Computed values

AM05 gives a neutral Ag-on-Ca antisite (site 1 of 2) in Ca2YAgSe4 (P2/m) (32-atom cell, from the pure elements) (remark: doubtful: it includes the strain energy of another functional's geometry) an E_f of 4.6 eV.
vdW-DF3-opt2 gives a neutral native Ge interstitial (Geᵢ) in Ge13 Sn1 (Imm2) (28-atom cell, Sn-rich) (remark: doubtful: it includes the strain energy of another functional's geometry) an E_f of 3.3 eV.